| Formula | Space group | System | Theory | Remark | Result |
|---|---|---|---|---|---|
| interstitial O near the a-HfO₂/a-In₃GaZn₂O₈ interface | - | 5.8 Å into the amorphous In3GaZn2O8 from interface 2, bonded to 1 O at charge +2, bonded to 1 Ga + 2 In + 1 Zn at charge -2 | r²SCAN | one site in one model; the defect moves or rebonds away from this site; not converged with the cell's size; the same calculation in HSE06 missed its lab check | effective correlation energy U (charge 0) 0.99 eV; effective correlation energy U (charge -1) -0.30 eV |
| ferroelectric o-phase (Pca21) Hf₀.₅Zr₀.₅O₂ (001) layer between two grounded W (110) contacts | - | 8 cation planes thick, ordered alloy, bcc W strained to fit the film, abrupt single-domain model, polarization counted from cubic fluorite, with 1/2 O removed and 1/2 F added for each outermost cation at its top interface, polarized toward the top interface | RPBE on r2SCAN+rVV10 geometries | not checked against measurements | out-of-plane electric field in the film (negative if it opposes the polarization) 0.6 MV/cm |
| Si | - | substitutional Al next to substitutional Ga, charge -1, spin 1/2, about C3v symmetry, nucleus: Si with 3 Si at 2.34 to 2.35 Å and 1 Al at 2.41 Å, 4.04 Å from the atom with the most spin, mean of 3 alike | PBEsol on HSE06 geometries | the isotropic part lacks core polarization | isotropic ²⁹Si hyperfine coupling a -7.09 MHz; axial ²⁹Si hyperfine coupling b (A∥ = a + 2b) -2.70 MHz |
| Ta | Im-3m | H atoms dispersed at random in the lattice interstices, 12.0 defects per 100 lattice sites, static lattice, directionally averaged | r2SCAN + Kubo-Greenwood on PBEsol geometries | not checked against measurements | residual resistivity 7.7 μΩ cm; residual resistivity per defect concentration 0.64 μΩ cm per % of sites |
| the aqueous cleavage of the Ge-Sn bond of GeH2(OH)-SnH3 (a cluster model of GeSn) by OH⁻ | - | 3 further explicit waters, etchant at 1 mol/L, direct path with no adduct | r2SCAN-D4/SMD//B3LYP-D4 | this method missed its lab check | Gibbs energy barrier at 25 °C (largest rise from the reactants or any minimum reached first) 70.3 kJ/mol; log10 of the Eyring rate per bond in s⁻¹ (25 °C, 1 mol/L of etchant) 0.5 |
| bare Pt(111) surface | - | (1-ethyl-1,4-cyclohexadiene)(ethylbenzene)ruthenium adsorbed, surface cell area 1.07 nm², p = 10 Pa | transition-state theory on r2SCAN+rVV10 | crowded by its periodic images; its electronic state is in doubt; the adsorbed molecule has a nearly broken bond | log10 of the equilibrium fractional coverage by the intact molecule, ignoring reactions (250 °C) 0.0 |
| gaseous CHCCHCCF2 | - | N₂ bath gas at 100 Pa, reactant at 10 Pa | unimolecular rate theory on CCSD(T)//PBE0-D3(BJ) | the same calculation in ωB97M-V missed its lab check on main-group rates; faster routes may be missing | log10 of an upper bound on the total one-step unimolecular decomposition rate in s⁻¹ (100 °C) -31.9; log10 of an upper bound on the total one-step unimolecular decomposition rate in s⁻¹ (200 °C) -21.6; log10 of an upper bound on the total one-step unimolecular decomposition rate in s⁻¹ (300 °C) -14.8; log10 of an upper bound on the total one-step unimolecular decomposition rate in s⁻¹ (400 °C) -10.1; temperature at which an upper bound on the total one-step unimolecular decomposition rate reaches 0.01 s⁻¹ 685 °C |
| Σ11 (77-1)/(-5-57)[1-10] asymmetric tilt grain boundary in diamond-cubic C | - | - | r²SCAN | not checked against measurements; a lower structure may exist | work of separation to the crystal's plain, relaxed faces 7.04 J/m² |